DFT results

| Compound | Space group | Functional | Average distance between La and its 15 nearest neighbours [Å] | Average distance between Ca and its 15 nearest neighbours [Å] |
|---|---|---|---|---|
| Ca3Ge4InLaSn | Pm | r2SCAN | 3.504 | 3.483 |